DFT results

- NaCl-type CoN: MACE-MPA-0 (machine-learned potential) total energy per atom referenced to the zinc-blende (B3) structure 375.6 meV per atom
- NiAs-type MgS: RPA@r2SCAN total energy per atom referenced to the zinc-blende (B3) structure -13.78 meV per atom